We ran r²SCAN on ordered ScSe<sub>0.25</sub>S<sub>0.75</sub> (space group Cmmm) and found that its resistivity times mean free path along worst axis is 22.4 ×10⁻¹⁶ Ω m².
We ran r²SCAN on Sr<sub>2</sub>CoRh<sub>2</sub> (space group Immm) and found that its resistivity times mean free path along worst axis is 57.4 ×10⁻¹⁶ Ω m².
When AcRh(BO<sub>3</sub>)<sub>2</sub> (space group R-3) is calculated with r²SCAN, the distance to the next valence band is 0.10 eV.
We ran r²SCAN on NiB (space group I4<sub>1</sub>/amd) and found that its mean Bader basin volume (Ni) is 8.9 Å³ and its mean Bader basin volume (B) is 6.9 Å³.
When FrRuF<sub>6</sub> (space group R-3m) is calculated with r²SCAN, the field gradient Vzz (Fr) is 6.33 ×10²¹ V/m², the field gradient's asymmetry (Fr) is 0.00, the field gradient Vzz (Ru) is -0.55 ×10²¹ V/m², the field gradient's asymmetry (Ru) is 0.00, the quadrupole coupling size (Ru) is 6.11 MHz and the highest NQR line (Ru) is 1.83 MHz.
When AgPbPuO<sub>5</sub> (space group C2/c) is calculated with r²SCAN, the hole mass (at 8° from [101]) is 1.5 m_e, the hole mass (along b) is 4.2 m_e and the hole mass (at 9° from [10−1]) is 13 m_e.
We ran r²SCAN on IrPd<sub>7</sub>Pt<sub>4</sub> (space group P-3m1) and found that its plasma frequency is 6.01 eV, its rms Fermi velocity is 3.69 ×10⁵ m/s, its resistivity times mean free path is 6.09 ×10⁻¹⁶ Ω m², its lowest plasma frequency is 4.21 eV, its highest plasma frequency is 6.73 eV and its resistivity times mean free path along best axis is 4.92 ×10⁻¹⁶ Ω m².
When RbTlW<sub>2</sub>O<sub>8</sub> (space group P-3m1) is calculated with r²SCAN, the nearest neighbours (W–O) is 1.74 Å, the nearest neighbours (Tl–O) is 2.21 Å and the nearest neighbours (Rb–O) is 3.01 Å.
When C<sub>17</sub>H<sub>16</sub>ClNO<sub>2</sub> (space group P-1) is calculated with r²SCAN+rVV10, the field gradient Vzz (N) is -7.18 ×10²¹ V/m², the field gradient's asymmetry (N) is 0.50, the quadrupole coupling size (N) is 3.55 MHz, the highest NQR line (N) is 3.11 MHz, the field gradient Vzz (Cl) is 34.9 ×10²¹ V/m² and the field gradient's asymmetry (Cl) is 0.12.
When Nb<sub>12</sub>Al<sub>3</sub>Sn (space group Pmmm) is calculated with r²SCAN, the electrons per atom (filled shells, Nb 4d) is 4.3, the band centre from the Fermi level (filled shells, Nb 4d) is -1.82 eV, the electrons per atom (filled shells, Al 3p) is 2.2, the band centre from the Fermi level (filled shells, Al 3p) is -2.46 eV, the electrons per atom (filled shells, Sn 5s) is 1.2 and the band centre from the Fermi level (filled shells, Sn 5s) is -8.41 eV.
When Ti<sub>3</sub>Ni<sub>4</sub>Sb<sub>4</sub> (space group I-42m) is calculated with r²SCAN, the formation energy is -0.63 eV per atom.
We ran r²SCAN+U shifted to the HSE06 gap on Rb3Pb2NiF9 (space group P-3m1) and found that its refractive index at 589 nm (across c) is 1.64 and its refractive index at 589 nm (along c) is 1.65.
When U<sub>3</sub>NiRu<sub>2</sub>Al<sub>3</sub> (space group P-62m) is calculated with r²SCAN, the resistivity times mean free path along worst axis is 65.2 ×10⁻¹⁶ Ω m².
When Zn<sub>3</sub>In<sub>2</sub>Te<sub>6</sub> (space group R3) is calculated with r²SCAN with spin–orbit coupling, the r2SCAN gap with the coupling is 0.97 eV.
We ran r²SCAN on Ca<sub>3</sub>Mg<sub>2</sub>In (space group P4/mmm) and found that its states at the Fermi level per eV per atom of its element (Ca 3d) is 0.58, its states at the Fermi level per eV per atom of its element (In 5s) is 0.038 and its states at the Fermi level per eV per atom of its element (In 5p) is 0.53.
When HfRhPt<sub>4</sub> (space group C2/m) is calculated with r²SCAN, the states at Fermi level with spin-orbit coupling is 0.72 per eV per atom and the cohesive energy with spin-orbit coupling is 5.99 eV/atom.
We ran r²SCAN+rVV10 on C11H13NO (space group P21) and found that its quadrupole coupling size (N) is 4.03 MHz and its highest NQR line (N) is 3.19 MHz.
We ran r²SCAN on Ba<sub>2</sub>AuAl<sub>6</sub>Si<sub>4</sub> (space group R-3m) (remark: metallic, and in good metals electrons carry most of the heat) and found that its bulk over shear modulus is 1.69, its longitudinal sound speed is 5.38 km/s, its transverse sound speed is 3.10 km/s, its mean sound speed is 3.44 km/s, its Debye temperature is 361 K and its minimum lattice thermal conductivity is 0.80 W/(m K).
We ran r²SCAN on LaSc<sub>2</sub>Cu<sub>6</sub> (space group P6/mmm) and found that its plasma frequency is 4.55 eV, its rms Fermi velocity is 4.36 ×10⁵ m/s, its resistivity times mean free path is 11.1 ×10⁻¹⁶ Ω m², its lowest plasma frequency is 4.18 eV, its highest plasma frequency is 4.72 eV and its resistivity times mean free path along best axis is 11.0 ×10⁻¹⁶ Ω m².
When CsCdPuTe3 (space group Cmcm) is calculated with r²SCAN+rVV10 shifted to the HSE06 gap, the refractive index at long wavelengths is 2.42, the electronic permittivity is 5.86, the refractive index at 589 nm is 2.68, the birefringence at long wavelengths is 0.164, the birefringence at 589 nm is 0.341 and the onset of direct absorption at 1 per μm is 2.29 eV.
When CrMnCo<sub>2</sub> (space group P4/mmm) is calculated with r²SCAN, the wavelength (dip in reflectance) is 400 nm and the reflectance (dip in reflectance) is 56 %.
We ran r²SCAN on BaSrPdAg (space group F-43m) and found that its colour CIELAB (L*) is 74, its colour CIELAB (a*) is -1, its colour CIELAB (b*) is -3 and its colour CIELAB (C*) is 3.
When Cs<sub>2</sub>AuPS<sub>4</sub> (space group Pbcm) is calculated with r²SCAN+rVV10, the electron density of states mass is 0.97 m_e, the effective density of conduction states at 300 K is 2.4e+19 per cm³, the distance to the next conduction band is 0.00 eV, the hole mass is 1.9 m_e, the hole density of states mass is 2.5 m_e and the effective density of valence states at 300 K is 9.9e+19 per cm³.
When LaTi2Co2 (space group I4/mmm) is calculated with r²SCAN, the formation energy is -0.09 eV per atom.
We ran r²SCAN on Na<sub>2</sub>Ba<sub>4</sub>W<sub>2</sub>O<sub>11</sub> (space group Amm2) and found that its calculated least direct gap with spin-orbit coupling is 3.83 eV.
We ran r²SCAN on Y<sub>2</sub>MgIrO<sub>6</sub> (space group R3) and found that its mean electron effective mass is 8.60 electron masses.
When TiPd<sub>12</sub>Sb<sub>3</sub> (space group P4/mmm) is calculated with r²SCAN, the formation energy is -0.43 eV per atom.
We ran r²SCAN+U on CoIn2O4 (space group Fd-3m) and found that its bulk over shear modulus is 2.59, its longitudinal sound speed is 6.04 km/s, its transverse sound speed is 3.05 km/s, its mean sound speed is 3.42 km/s, its Debye temperature is 435 K and its minimum lattice thermal conductivity is 1.2 W/(m K).
When Yb<sub>2</sub>O<sub>2</sub>(CN<sub>2</sub>) (space group P-3m1) is calculated with r²SCAN, the field gradient Vzz (N) is 1.63 ×10²¹ V/m², the field gradient's asymmetry (N) is 0.00, the quadrupole coupling size (N) is 0.804 MHz and the highest NQR line (N) is 0.603 MHz.
We ran r²SCAN on Sc<sub>4</sub>ZrCo<sub>5</sub> (space group P4/mmm) and found that its mean interband ε2 from 800 to 2500 nm is 17.
We ran r²SCAN on LaRu3Si2 (space group P6/mmm) and found that its unscreened plasma energy of free electrons is 2.45 eV, its least unscreened plasma energy over polarisations is 1.92 eV, its lowest plasmon is 15.88 eV, its sunlight absorbed by an opaque piece is 50 %, its daylight through a 10 nm film is 25 % and its width of hyperbolic range is 0.00 eV.
We ran r²SCAN on Ca2Ag3Zn4In (space group P-4m2) and found that its nearest neighbours (Ag–Zn) is 2.53 Å, its nearest neighbours (Zn–In) is 2.72 Å and its nearest neighbours (Ca–Zn) is 3.22 Å.